First-principles data

Ti<sub>2</sub>AlN in P6<sub>3</sub>/mmc, manganese interstitial migration
functional: RPBE on r2SCAN geometries
m_Mn at the TS: 2.46 μ_B

W in Pm-3n, Mn on W's site, the lowest of the inequivalent sites
functional: optB86b-vdW on r2SCAN geometries
μ(Mn): 0.95 μ_B